Simulation summary

Task: estimate the r²SCAN result for SbB3O6 (space group C2).
Answer: magnetic moment 0.00 μB/atom

Q: What does r2SCAN+rVV10 give for Pd3H4(110) (space group Fm-3m, cubic)?
A: The surface energy is 1.09 J/m2.